DFT results

According to r2SCAN+U, CaVO<sub>3</sub> (P2<sub>1</sub>/c, No. 14) has a maximum atomic magnetic moment μ<sub>max</sub> of 0.75 μ_B, a μ<sub>0M</sub> of 0.00 T and a lowest energy among non-FM spin configurations, referenced to FM of -2.6 meV per magnetic atom. According to PBE, Ba<sub>3</sub>ClF<sub>5</sub> (Amm2, No. 38) has a formation energy from the elements of -3.61 eV per atom. According to HSE06, SrB<sub>2</sub>O<sub>4</sub> (C2, No. 5) has a theoretical smallest valence-to-conduction band separation at the same k-point of 6.97 eV. According to HSEsol, elpasolite Cs<sub>2</sub>NaLaBr<sub>6</sub> (Fm-3m, No. 225) has a magnetic moment per atom of 0.00 μ_B/atom. At the DD-r2SCANH with spin-orbit coupling level, BaCu2S2 (Pnma) shows an offset of the lowest direct gap above the band gap computed with DD-r²SCANH of 0.00 eV. At the PBE0 level, Rb<sub>2</sub>LiTlF<sub>6</sub> (Fm-3m, No. 225) shows a magnetic moment per atom of 0.00 μ_B/atom. According to PBEsol, RuO2 (P42/mnm) has a square-wire resistivity ρ (w = 8 nm, T = 300 K) of 56.8 micro-ohm cm. According to r2SCAN, K<sub>2</sub>LiAl<sub>3</sub>F<sub>12</sub> (R-3m, No. 166) has a bulk modulus K of 54 GPa. According to r2SCAN, NaCrOF<sub>2</sub> (C2/c, No. 15) has an atomic volume of 10.9 Å^3/atom. According to r2SCAN, Ta9Si4B (Fmmm) has a magnetic moment per atom of 0.00 μ_B/atom. According to PBE, TiNbSi (P-62m) has a formation energy from the elements of -0.68 eV per atom. At the phonons at Γ and the response to a field (r2SCAN+rVV10) level, LiSbO<sub>3</sub> (R-3, No. 148) (temperature: 300, carriers: electrons, doping: 19) shows an ε<sub>s</sub> (AMSET input) of 9.8 and an effective polar phonon energy of 70 meV. According to PBEsol, Pt<sub>5</sub>RhO<sub>8</sub> (P-4m2, No. 115) (remark: the magnetic order is undecided) has a magnetic moment per atom of 0.03 μ_B/atom. According to r2SCAN+rVV10, Ag<sub>2</sub>MnSe<sub>2</sub> (P-3m1, No. 164) has a bulk modulus K of 73 GPa. At the r2SCAN+U level, VF<sub>4</sub> (Ima2, No. 46) shows a maximum atomic magnetic moment μ<sub>max</sub> of 0.76 μ_B, a μ<sub>0M</sub> of 0.00 T and a lowest energy among non-FM spin configurations, referenced to FM of -2 meV per magnetic atom. At the r2SCAN level, Li<sub>2</sub>Mo<sub>3</sub>N<sub>2</sub>S<sub>4</sub> (Cm, No. 8) shows an atomic volume of 14.3 Å^3/atom.